Simulation summary

Ni segregated at the fcc Cu Σ5 (310)[001] symmetric tilt GB, solute concentration per unit boundary area: 1.24 nm⁻² | DFT (PBEsol) (remark: the same calculation in r2SCAN missed its lab check; the solute's site lies off the boundary plane) | segregation energy at the most stable site, relative to the most stable site in bulk Cu (negative = bound): 0.00 eV